Computed values

| crystal | space group | method | remark | result |
|---|---|---|---|---|
| Ni5CuAu3 | Imm2 | PBEsol | - | average distance d_avg from Au to the 12 nearest atoms 2.668 angstrom |
| MnAg4Au4Cu2 | Cm | PBEsol | - | average distance d_avg from Au to the 12 nearest atoms 2.816 angstrom; average distance d_avg from Ag to the 12 nearest atoms 2.816 angstrom |
| TiAuCu2 | Fm-3m | r2SCAN | doubtful | average distance d_avg from Au to the 12 nearest atoms 2.761 angstrom |
| TiRh6Au2 | Immm | r2SCAN | - | average distance d_avg from Au to the 12 nearest atoms 2.778 angstrom |
| Ca4Ir4Ru3Au | P2/m | r2SCAN | - | average distance d_avg from Au to the 12 nearest atoms 2.926 angstrom; average distance d_avg from Ru to the 12 nearest atoms 2.901 angstrom |
| CuAu3Ag6 | C2 | r2SCAN | - | average distance d_avg from Au to the 12 nearest atoms 2.884 angstrom; average distance d_avg from Cu to the 12 nearest atoms 2.856 angstrom |
| TiCuAu8 | C2/m | r2SCAN | - | average distance d_avg from Au to the 12 nearest atoms 2.878 angstrom; average distance d_avg from Cu to the 12 nearest atoms 2.853 angstrom |
| VPd6CuAu | Cm | PBEsol | - | average distance d_avg from Au to the 12 nearest atoms 2.747 angstrom; average distance d_avg from Cu to the 12 nearest atoms 2.687 angstrom |
| Cu3Ag4AuAl | Cm | r2SCAN | - | average distance d_avg from Au to the 12 nearest atoms 2.795 angstrom; average distance d_avg from Cu to the 12 nearest atoms 2.770 angstrom |
| Ni8Au3 | C2/m | PBEsol | - | average distance d_avg from Au to the 12 nearest atoms 2.643 angstrom |
| Nb4SnAuC2 | C2/m | r2SCAN | - | average distance d_avg from Au to the 12 nearest atoms 3.076 angstrom; average distance d_avg from Sn to the 12 nearest atoms 3.084 angstrom |